DFT results

- LaRuAsF (No. 129): r2SCAN meta-GGA site-resolved magnetic moment (La) 0.04 μ_B, site-resolved magnetic moment (Ru) 0.05 μ_B
- YbRu2 (No. 194): r2SCAN meta-GGA site-resolved magnetic moment (Yb) 0.42 μ_B
- Fe2Co (No. 139): r2SCAN meta-GGA site-resolved magnetic moment (Fe) 2.94 μ_B, site-resolved magnetic moment (Co) 1.95 μ_B
- alpha-KMo2O2(PO4)(P2O7): r2SCAN+U site-resolved magnetic moment (Mo) 0.43 μ_B
- KPuMo2O8 (No. 164): r2SCAN+U site-resolved magnetic moment (Pu) 4.37 μ_B
- LaNi4Ag (No. 187): r2SCAN meta-GGA site-resolved magnetic moment (La) -0.07 μ_B
- TaV2Se4S2 (No. 156): r2SCAN+rVV10 site-resolved magnetic moment (Ta) 0.31 μ_B
- CeYO2S (No. 156): r2SCAN meta-GGA site-resolved magnetic moment (Ce) 0.90 μ_B
- CoZn15 (No. 187): r2SCAN meta-GGA site-resolved magnetic moment (Co) 1.20 μ_B
- Li2BaNpF8 (No. 5): r2SCAN+U site-resolved magnetic moment (Np) 2.62 μ_B
- CrRhGeO6 (No. 102): r2SCAN+U site-resolved magnetic moment (Cr) 2.00 μ_B, site-resolved magnetic moment (Rh) -0.56 μ_B
- K4PuO5 (No. 2): r2SCAN+U site-resolved magnetic moment (Pu) 2.09 μ_B